DFT results

Q: What does r²SCAN give for Zr2Ta2NbFe (C2/m)?
A: The average DOS within approximately ±0.4 eV of the Fermi level is 0.799 states/eV per atom and the ΔH_mix relative to Zr2Nb3Fe (R-3m) and Zr2Ta3Fe (R-3m) is 0.664 meV/atom.